Compound & Symmetry & Case & Method & Remark & Result & expt. \\
\hline
YScCS (112̄0) surface & R3m & 5.3 Å film & DFT-HSE06 & doubtful: it includes the strain energy of another functional's geometry & surface formation energy 1.88 J/m^2 & - \\
Nb₂WMo₂S₁₀ & Cm & atomically thin sheet, 1 layer & rVV10 & - & near-Fermi-level density of states (DOS, window half-width ≈ 0.2 eV) 0.385 states/eV per atom & - \\
Mg4SiGeO8 & F-43m & - & SevenNet-0+D3(BJ) (machine-learned potential) & - & Hill shear modulus 102.6 GPa; Hill-averaged Young's modulus 256.1 GPa; ω_max(Γ) of the simulation cell 787.7 cm⁻¹; energy of mixing ΔE_mix (reference states: Mg₂SiO₄ and Mg₂GeO₄, both in space group Fd3̄m) 2.866 meV atom⁻¹; Hill-averaged Poisson ratio 0.248; longitudinal sound velocity vl (polycrystalline) 8.809 km s⁻¹ & - \\
Ba₄CuZn & P4/mmm & - & DFT-HSE06 & - & near-Fermi-level density of states (DOS, window half-width ≈ 0.2 eV) 0.961 states/eV per atom & - \\
HfTa₃C₂ & P6₃/mmc & neutral tantalum interstitial (Taᵢ), 48-atom cell, from the pure elements & DFT-HSE06 & doubtful: it includes the strain energy of another functional's geometry & formation enthalpy 6.93 eV & - \\
Zr2RuGa8 & P4/mmm & - & HSEsol & - & near-Fermi-level density of states (DOS, window half-width ≈ 0.4 eV) 0.322 states/eV per atom & - \\
RuRh₄ & C2/m & neutral vacant rhodium site (Va_Rh), 30-atom cell, Rh-rich & DFT-PBEsol & - & formation enthalpy 2.23 eV & - \\
Pb4SnTe5 & I4/mmm & - & DFT-HSE06 & - & calculated lowest direct band-gap energy E_dir 0.890 eV & Pb0.8Sn0.2Te (alloy, Fm-3m): band gap = 0.21 eV (300 K, p-type, electrolyte contact, near-surface region, capacitance-voltage extrapolation) \\
ordered Hf₀.₅Ti₁.₅C & P6₃/mmc & neutral carbon interstitial (Cᵢ), 48-atom cell, from the pure elements & PET-OMat-S (machine-learned potential) & doubtful: the cells may differ in a second way, such as a distortion that only some of them made, so their differences needn't come from the stated change & formation enthalpy -2.20 eV & - \\
Ti₈Nb & I4/mmm & - & PET-OMAD-S (machine-learned potential) & doubtful: it relaxed to a cell whose proportions differ from the given one's by over 8% & elastic modulus C11 117.9 GPa; elastic modulus C12 119.9 GPa; elastic modulus C13 85.52 GPa; elastic modulus C33 120.1 GPa; elastic modulus C44 41.50 GPa & - \\
Hf₃AuN & Pm3̄m & - & vdW-DF-C09 & - & cell volume per atom 16.6 Å3/atom & - \\
TiTa₄W₅ (101) surface & P4/mmm & 9.4 Å film & vdW-DF-cx & - & vacuum work function 3.56 eV & - \\